Calculated properties

- rhombohedral Sb₂Se₂Te (R3̄m, No. 166), ultrathin sheet, 1L: PBE+D3(BJ) EA 4.55 eV
- wurtzite AsGa (101̄0) (P6₃mc, No. 186), slab thickness = 10.4 Å: DFT-PBEsol EA 3.95 eV [experiment: AsGa (F-43m): electron affinity 4.07 eV (p-type)]